| crystal | case | functional | remark | energy barrier measured from the isolated adsorbed reactants [eV] |
|---|---|---|---|---|
| adsorbed Ti(C2H5)I3 + adsorbed H → adsorbed TiI3 + adsorbed C2H6 on Al-terminated Al3Ti(110) | - | r2SCAN+rVV10//rev-vdW-DF2 | the same calculation in rev-vdW-DF2 missed its lab check; may include the slab's own magnetism | 1.01 |
| reaction Nb(N(CH3)2)* + H* → Nb* + HN(CH3)2* on Si-terminated NbSi2(10-12) | - | r2SCAN+rVV10//rev-vdW-DF2 | the same calculation in rev-vdW-DF2 missed its lab check | 1.92 |
| reaction ScCp2* + H* → Sc(Cp)* + CpH* on Al/Sc-terminated Al3Sc(111) | - | RPBE//rev-vdW-DF2 | only an estimate, as no saddle converged | 1.24 |
| reaction Ti(N(CH3)2)2Cl2* + H* → Ti(N(CH3)2)2Cl* + HCl* on Al-terminated γ-TiAl(110) | - | rev-vdW-DF2 | this method missed its lab check | 2.37 |
| step in which adsorbed N2H4 and adsorbed Cl react to give adsorbed NH2NH and adsorbed HCl on Ir(111) | - | r2SCAN+rVV10//rev-vdW-DF2 | the same calculation in rev-vdW-DF2 missed its lab check; a lower minimum lies just before the saddle | 1.40 |
| step in which adsorbed CHCHCHC and adsorbed O react to give adsorbed CCHCHC and adsorbed OH on Ru(10-11) | - | RPBE//rev-vdW-DF2 | - | 1.46 |
| the reaction AlH(CH3)2* + IrCl(CO)3* → AlH(CH3)2Cl* + Ir(CO)3* on Al/Ir-terminated IrAl(110) | - | RPBE//rev-vdW-DF2 | a bond is so stretched that an adsorbate may be little more than its pieces; the barrier may be far too high, as the path may not begin at the reactant's lowest pose; only an estimate, as no saddle converged | 0.72 |
| step in which adsorbed CH3C(O)NCH and adsorbed O react to give adsorbed CH3C(O)NC and adsorbed OH on Rh(111) | - | rev-vdW-DF2 | this method missed its lab check | 1.55 |
| the reaction Ni(CH2CHCH2)(Cp)* + H* → Ni(CH2CHCH2)* + CpH* on Ni/Si-terminated NiSi(111) | - | r2SCAN+rVV10//rev-vdW-DF2 | the same calculation in rev-vdW-DF2 missed its lab check; the path may rise further; the barrier may be far too high, as the path may not begin at the reactant's lowest pose; only an estimate, as no saddle converged | 1.81 |
| H-transfer step NH3(ad) + hfac(ad) → NH2(ad) + hfacH(ad) on the (111) facet of Cu | Hhfac: hexafluoroacetylacetone (enol), hfac: hexafluoroacetylacetonate | rev-vdW-DF2 | this method missed its lab check; a lower minimum lies just before the saddle | 0.82 |
| step in which adsorbed NH3 and adsorbed O react to give adsorbed NH2 and adsorbed OH on Mo(110) | - | rev-vdW-DF2 | this method missed its lab check; the barrier may be too low, as DFT didn't follow the whole path; a lower minimum lies just before the saddle | 0.94 |
| step in which adsorbed WOCl4 and adsorbed Si react to give adsorbed WOCl3 and adsorbed SiCl on W(110) | - | optB88-vdW//rev-vdW-DF2 | the same calculation in rev-vdW-DF2 missed its lab check; the barrier may be far too high, as the path may not begin at the reactant's lowest pose | 0.78 |
| the reaction Al(CH3)2Cl* + RuF5* → Al(CH3)2ClF* + RuF4* on Al-terminated RuAl(100) | - | rev-vdW-DF2 | this method missed its lab check | 0.50 |
| reaction Ni(tmeda)Cl2* + SiCl3* → Ni(tmeda)Cl* + SiCl4* on Ni-terminated δ-Ni2Si(100) (axes b < a < c) | tmeda: tetramethylethylenediamine | r2SCAN+rVV10//rev-vdW-DF2 | the same calculation in rev-vdW-DF2 missed its lab check; only an estimate, as no saddle converged; further bonds break past the saddle | 0.55 |
| reaction WCl* + H* → W* + HCl* on Si-terminated tetragonal WSi2(112) | - | rev-vdW-DF2 | this method missed its lab check; only an estimate, as no saddle converged | 2.80 |
| the reaction MoOCl4* + SiI3* → MoOCl3* + SiClI3* on Si-terminated tetragonal MoSi2(112) | - | RPBE//rev-vdW-DF2 | the surface itself rearranges; a much lower path may exist | 1.75 |
| step in which adsorbed Ti(NH2)Br and adsorbed H react to give adsorbed Ti(NH2) and adsorbed HBr on N/Ti-terminated TiN(100) | - | optB88-vdW//rev-vdW-DF2 | the same calculation in rev-vdW-DF2 missed its lab check; freeing the products takes more than this barrier; a lower minimum lies just before the saddle; a reactant or product has no intact minimum | 2.88 |
| reaction MoCl* + H* → Mo* + HCl* on Mo/N-terminated β-Mo2N(001) | - | r2SCAN+rVV10//rev-vdW-DF2 | the same calculation in rev-vdW-DF2 missed its lab check | 2.91 |
| elementary step TaF5* + AlH2* → TaF4* + AlH2F* on Al-terminated Al3Ta(110) | - | r2SCAN+rVV10//rev-vdW-DF2 | the same calculation in rev-vdW-DF2 missed its lab check | 0.10 |
| step Ta(CH$_3$O)$_5$* + H* → Ta(CH$_3$O)$_4$* + CH$_3$OH* on TaSi$_2$(10$\bar{1}$2) with Si termination | - | r2SCAN+rVV10//rev-vdW-DF2 | the same calculation in rev-vdW-DF2 missed its lab check; the saddle is only one stage's, and another may be higher; DFT didn't follow the whole path | 1.74 |
| HCl* formation via H* + IrCl* → HCl* + Ir* on silicon-terminated IrSi(011) (axis convention b < a < c) | - | optB88-vdW//rev-vdW-DF2 | the same calculation in rev-vdW-DF2 missed its lab check; only an estimate, as no saddle converged | 1.63 |
| formation of CH3C(O)CHC(CH2)O* + OH* from acac* + O* on the Pt(111) facet | acac: acetylacetonate | optB88-vdW//rev-vdW-DF2 | the same calculation in rev-vdW-DF2 missed its lab check; the barrier may be too low, as DFT didn't follow the whole path | 0.91 |
| HI* + O* → OH* + I* on the mixed cobalt–silicon-terminated (100) surface of CoSi | - | r2SCAN+rVV10//rev-vdW-DF2 | the same calculation in rev-vdW-DF2 missed its lab check; the energy of spin polarization is rev-vdW-DF2's; the slab's lower magnetic state isn't used | 0.28 |
| elementary step acac* + HCOOH* -> Hacac* + HCOO* on the Ni(111) surface | Hacac: acetylacetone (enol), acac: acetylacetonate | rev-vdW-DF2 | this method missed its lab check | 0.03 |